Computed values

crystal, case, theory, remark, result
reaction Ti(CH3)2Cp2* → Ti(CH2)(CH3)Cp2* + H* on Si-terminated C54-TiSi2(111) precovered with 13.2 H per nm², 1.82 nm² surface supercell, rev-vdW-DF2, "this method missed its lab check on clean surfaces' barriers; the surface itself rearranges; the layer rearranges into a lower form than its reference; the layer has a lower arrangement that the search missed; the barrier may be too high, as the path starts above the reactants' lowest state; counts from the reactant's rearranged layer; the top may be too high, as its layer is in a higher form than the reactant's; the search may have missed a lower arrangement of the layer; may include a further rebuilding of the surface; only an estimate, as no saddle converged", activation energy (Ea) relative to the adsorbed reactant state 2.08 eV
reaction MoHCp(CO)3* → MoH(cyclo[CCHCHCHCH])(CO)3* + H* on Mo(110) precovered with 11.4 O per nm², 1.75 nm² surface supercell, r²SCAN+rVV10//rev-vdW-DF2, "the same calculation in rev-vdW-DF2 missed its lab check on clean surfaces' barriers; a bond is so stretched that an adsorbate may be little more than its pieces; it may split as it lands; the layer has a lower arrangement that the search missed; the barrier may be far too high, as the path may not begin at the reactant's lowest pose", activation energy (Ea) relative to the adsorbed reactant state 2.50 eV
reaction Hf(HN(CH3)2)(NH2)(Cp)* → Hf(NH2)(Cp)* + HN(CH3)2* on Hf/N-terminated HfN(100), -, rev-vdW-DF2, this method missed its lab check, activation energy (Ea) relative to the adsorbed reactant state 0.11 eV
elementary step SiHCl3* → SiHCl2* + Cl* on the Si termination of NbSi2(10-12) at 16.3 nm⁻² F precoverage, 1.53 nm² surface supercell, RPBE//rev-vdW-DF2, "the surface itself rearranges; the layer has a lower arrangement that the search missed; the barrier may be too high, as the path starts above the reactants' lowest state; the layer rearranges into a higher form than its reference, and a lower one may exist; may include a further rebuilding of the surface; the reactant is unbound in this method, so this means little", activation energy (Ea) relative to the adsorbed reactant state 5.60 eV
reaction IrCl(CO)3* → Ir(CO)3* + Cl* on Si-terminated IrSi(011) (axes b < a < c) precovered with 7.6 CH3 per nm², 1.57 nm² surface supercell, r²SCAN+rVV10//rev-vdW-DF2, "the same calculation in rev-vdW-DF2 missed its lab check on clean surfaces' barriers; an adsorbed state may be short-lived; the saddle has no imaginary mode on a rigid slab; the surface itself rearranges; the layer rearranges into a higher form than its reference, and a lower one may exist", activation energy (Ea) relative to the adsorbed reactant state 0.66 eV
reaction Rh(CH3C(O)CHC(CH2)O)(acac)2* → Rh(acac)2* + CH3C(O)CHC(CH2)O* on Rh(111) precovered with 23.5 B per nm², "1.57 nm² cell, acac: acetylacetonate", r²SCAN+rVV10//rev-vdW-DF2, the same calculation in rev-vdW-DF2 missed its lab check on clean surfaces' barriers; the surface itself rearranges; the layer rearranges into a lower form than its reference; the layer has a lower arrangement that the search missed; the energy of spin polarization is rev-vdW-DF2's; counts from the reactant's rearranged layer; the search may have missed a lower arrangement of the layer; the slab's lower magnetic state isn't used, activation energy (Ea) relative to the adsorbed reactant state 0.56 eV
reaction C2* → 2 C* on Al-terminated D023-ZrAl3(110), -, r²SCAN+rVV10//rev-vdW-DF2, the same calculation in rev-vdW-DF2 missed its lab check, activation energy (Ea) relative to the adsorbed reactant state 1.71 eV
the reaction Ir(C2H4)2(acac)* → Ir(C2H4)2* + acac* on Ir(211) precovered with 1.6 acac per nm², "1.82 nm² cell, acac: acetylacetonate", RPBE//rev-vdW-DF2, "the layer has a lower arrangement that the search missed; the layer rearranges into a higher form than its reference, and a lower one may exist; the search may have missed a lower arrangement of the layer; DFT didn't follow the whole path; the reactant is unbound in this method, so this means little", activation energy (Ea) relative to the adsorbed reactant state 0.77 eV
the reaction CH3CH2C* → CH3CHC* + H* on Si/Ti-terminated Ti5Si3(0001), -, r²SCAN+rVV10//rev-vdW-DF2, "the same calculation in rev-vdW-DF2 missed its lab check; run without spin, with rev-vdW-DF2's change with spin added; the program warned about an electronic state; the barrier may be too low, as DFT didn't follow the whole path", activation energy (Ea) relative to the adsorbed reactant state 0.87 eV
elementary step CoH(PF3)4* → CoH(PF3)3* + PF3* on CoSi(100) (Co/Si termination) precovered with 10.2 H per nm², 1.56 nm² surface supercell, r²SCAN+rVV10//rev-vdW-DF2, "the same calculation in rev-vdW-DF2 missed its lab check on clean surfaces' barriers; only an estimate, as no saddle converged; the slab's lower magnetic state isn't used", activation energy (Ea) relative to the adsorbed reactant state 2.11 eV; saddle-point energy with respect to the gaseous reactant 1.46 eV
elementary step CH3OH* → CH3* + OH* on the Ru(10-15) surface precovered by para-cymene (0.6 per nm²), "1.69 nm² cell, cymene: p-cymene", r²SCAN+rVV10//rev-vdW-DF2, the same calculation in rev-vdW-DF2 missed its lab check on clean surfaces' barriers; the search may have missed a lower arrangement of the layer, activation energy (Ea) relative to the adsorbed reactant state 1.65 eV; activation energy of the reverse reaction from the separately adsorbed products 3.18 eV; saddle-point energy with respect to the gaseous reactant 0.58 eV
bond scission in AlH(CH3)2* to give AlH(CH3)* and CH3* on Al-terminated Al3Ti(110) with a pre-existing Br adlayer of 8.6 atoms per nm², 1.4 nm² surface supercell, RPBE//rev-vdW-DF2, "the surface itself rearranges; the layer rearranges into a lower form than its reference; an adsorbed state may be short-lived; the layer has a lower arrangement that the search missed; the barrier may be far too high, as the path may not begin at the reactant's lowest pose; counts from the reactant's rearranged layer; may include a further rebuilding of the surface; only an estimate, as no saddle converged", activation energy (Ea) relative to the adsorbed reactant state 1.68 eV
elementary step Al(CH3)3F* → Al(CH3)3* + F* on the Al termination of Al3Ta(110) at 8.6 nm⁻² C precoverage, 1.4 nm² surface supercell, optB88-vdW//rev-vdW-DF2, the same calculation in rev-vdW-DF2 missed its lab check on clean surfaces' barriers; the surface itself rearranges; the layer rearranges into a lower form than its reference; the layer has a lower arrangement that the search missed; counts from the reactant's rearranged layer; may include a further rebuilding of the surface; further bonds break past the saddle, activation energy (Ea) relative to the adsorbed reactant state 0.96 eV
Ta(CH3O)(NH3)(ads) → Ta(CH3O)(NH2)(ads) + H(ads) on ε-TaN(10-11) (N termination), -, rev-vdW-DF2, this method missed its lab check, activation energy (Ea) relative to the adsorbed reactant state 0.51 eV
Zn(C2H5)2* fragmentation step giving Zn(C2H5)* + C2H5* on an Pt(111) slab, -, r²SCAN+rVV10//rev-vdW-DF2, the same calculation in rev-vdW-DF2 missed its lab check; it probably has a faster way to split; the saddle is mainly another motion than the bond's breaking, activation energy (Ea) relative to the adsorbed reactant state 0.01 eV; saddle-point energy with respect to the gaseous reactant -1.93 eV
the reaction Al(N(CH3)2)2* → Al(N(CH3)2)* + N(CH3)2* on Al-terminated Ni2Al3(10-11), -, r²SCAN+rVV10//rev-vdW-DF2, the same calculation in rev-vdW-DF2 missed its lab check, activation energy (Ea) relative to the adsorbed reactant state 0.87 eV
dissociation of adsorbed CH3C(C)NCCHN into adsorbed CH3C(C)NC and HCN on the Al/Co-terminated CoAl(110) surface bearing 3.3 AlCl per nm², 0.91 nm² surface supercell, r²SCAN+rVV10//rev-vdW-DF2, "the same calculation in rev-vdW-DF2 missed its lab check on clean surfaces' barriers; the barrier may be too high, as the path starts above the reactants' lowest state; the energy of spin polarization is rev-vdW-DF2's; the slab's lower magnetic state isn't used", activation energy (Ea) relative to the adsorbed reactant state 1.35 eV; activation energy of the reverse reaction from the separately adsorbed products 2.40 eV; ΔETS relative to the clean surface (gas-phase reference for both) -0.11 eV
H transfer from adsorbed CH3C(CH3)NC(CH2)NCH(CH2)CH2 to the Ni/Si-terminated NiSi(010) surface (unit cell with b < a < c) to give CH3C(CH2)NC(CH2)NCH(CH2)CH2* and H*, -, optB88-vdW//rev-vdW-DF2, the same calculation in rev-vdW-DF2 missed its lab check, activation energy (Ea) relative to the adsorbed reactant state 0.59 eV
"SiH3CH3* → SiH2CH3* + H* elementary reaction on Si-terminated PtSi ((011) facet, axes b < a < c) with an F precoverage of 5.1 per nm²", 1.58 nm² surface supercell, optB88-vdW//rev-vdW-DF2, the same calculation in rev-vdW-DF2 missed its lab check on clean surfaces' barriers; it may split as it lands, activation energy (Ea) relative to the adsorbed reactant state 0.43 eV
reaction SiH2SiH2* → 2 SiH2* on Ni-terminated δ-Ni2Si(100) (axes b < a < c) precovered with 13.4 Si per nm², 1.05 nm² surface supercell, optB88-vdW//rev-vdW-DF2, "the same calculation in rev-vdW-DF2 missed its lab check on clean surfaces' barriers; the surface itself rearranges; the barrier may be too high, as the path starts above the reactants' lowest state; the saddle has no imaginary mode on a rigid slab", activation energy (Ea) relative to the adsorbed reactant state 1.00 eV
reaction Al(iPr-amd)* → Al* + iPr-amd* on Al/Cu-terminated θ-CuAl2(101), "iPr-amd: N,N'-diisopropylacetamidinate", r²SCAN+rVV10//rev-vdW-DF2, the same calculation in rev-vdW-DF2 missed its lab check; the saddle has no imaginary mode on a rigid slab; the surface itself rearranges, activation energy (Ea) relative to the adsorbed reactant state 0.71 eV
"loss of one I atom from adsorbed CH2ICH to the W(110) surface, leaving CH2CH* and I*", -, r²SCAN+rVV10//rev-vdW-DF2, the same calculation in rev-vdW-DF2 missed its lab check; the saddle is mainly another motion than the bond's breaking, activation energy (Ea) relative to the adsorbed reactant state 0.01 eV
bond scission in AlH(CH3)2* to give AlH(CH3)* and CH3* on Al-terminated RuAl(100) with a pre-existing Ru adlayer of 22.3 atoms per nm², 1.07 nm² surface supercell, rev-vdW-DF2, this method missed its lab check on clean surfaces' barriers; a bond is so stretched that an adsorbate may be little more than its pieces; the program warned about an electronic state; an adsorbed state may be short-lived; it may split as it lands; the layer has a lower arrangement that the search missed; the layer is metastable; further bonds break past the saddle, activation energy (Ea) relative to the adsorbed reactant state 0.08 eV
reaction Cu(CF2C(O)CHC(CF3)O)(hfac)* → Cu(hfac)* + CF2C(O)CHC(CF3)O* on Al/Cu-terminated η2-CuAl(001) (axes b < c < a), hfac: hexafluoroacetylacetonate, rev-vdW-DF2, "this method missed its lab check; the barrier may be too low, as DFT didn't follow the whole path", activation energy (Ea) relative to the adsorbed reactant state 0.16 eV